Simulation summary

1. MgSc₂O₄ in No. 160: mBJ calculated band gap Eg 5.4 eV
2. MgCd4S2Se3 in R3m, on the lattice of MgZn4S2Se3: HSE06 calculated band gap Eg 2.0 eV
3. Ba₂AgCu in No. 160: TASK calculated band gap Eg 0.0 eV
4. PbGeO4 in I-4m2, on the lattice of SnGeO4: r2SCAN calculated band gap Eg 0.9 eV
5. Cu₅Ag₃ in No. 38: HSE06 calculated band gap Eg 0.0 eV
6. CdZn4Te5 in P3m1: HSE06 calculated band gap Eg 1.8 eV
7. TiSiC2 in P-4m2: HSE12s calculated band gap Eg 1.0 eV
8. Ga₅N₂As₂Sb in No. 160: r2SCAN+SOC calculated band gap Eg 0.0 eV
9. PbCdSSe in No. 156: HSEsol calculated band gap Eg 1.9 eV
10. La₂PdZnAs₂O₂ in No. 115, +1.6% uniaxial strain along [100], other dimensions held: rev-vdW-DF2 calculated band gap Eg 0.0 eV
11. CsCl-type CoHf, on the lattice of CoIn: LAK calculated band gap Eg 0.0 eV
12. NaCu₄P₃ in No. 166: HSE06 calculated band gap Eg 0.0 eV
13. trigonal GeSb₄Te₇, +2.4% uniaxial strain along [1-100]: SOGGA (remark: doubtful: the gap is so narrow that the bands may be crossed or inverted) calculated band gap Eg 0.1 eV [measured: GeSb4Te7 (amorphous): optical gap 0.5 eV (film, optical transmission)]
14. 2H-ZnSe, +3.6% shear strain between [11-20] and [1-100]: WC calculated band gap Eg 1.4 eV [measured: unstrained ZnSe (wurtzite, P63mc): band gap 2.8 eV (0 K, direct)]
15. MgHfGeO₅ in No. 36: DD-r2SCANH calculated band gap Eg 6.9 eV
16. Mg6GeO8 in Fm-3m: HSE06 calculated band gap Eg 6.2 eV
17. LaPt₂Al₂ in No. 123, on the lattice of LaPt2Zn2: MS2 calculated band gap Eg 0.0 eV
18. ilmenite-type ZnGeO3 in R-3, +3% biaxial strain in the (11-20) plane: HSE06 calculated band gap Eg 4.1 eV
19. SbSO in No. 139, +2% uniaxial strain along [110]: HISS (remark: doubtful) calculated band gap Eg 0.6 eV
20. pyrite-type SiO₂: WC calculated band gap Eg 4.5 eV [measured: SiO2 (amorphous, fused silica): band gap 9.0 eV (298 K)]
21. Hf₃TiSe₅Te₃ in No. 156, at 4 GPa: LDA calculated band gap Eg 0.0 eV
22. InAl₇N₅AsP₂ in No. 6, +2% uniaxial strain along [010], other dimensions held: evGW@r2SCAN calculated band gap Eg 1.0 eV
23. Ag₃Sn in No. 139: HSE06 calculated band gap Eg 0.0 eV [measured: Ag3Sn (Pmmn): band gap 0 eV (a metal, no gap)]
24. HgBeZn₂S₂Se₂ in No. 3, +1.5% shear strain between [001] and [010]: r2SCAN calculated band gap Eg 1.5 eV